DFT results

Hf3Ti2Pt3C in P4/mmm
functional: r2SCAN
volume: 16.4 Å³/atom

SrPd2Si2 in #139
functional: r2SCAN
volume: 18.5 Å³/atom

ScCrFeSi2 in #119
functional: r2SCAN
largest atomic moment: 2.06 μB
magnetisation: 0.00 T
size of the spin polarisation at Fermi level: 0.0 %
lead of parallel spins over the best other order: -39 meV per magnetic atom

Mg3ZnO3F2 in #156
functional: r²SCAN+rVV10
net moment: 0.00 μB/atom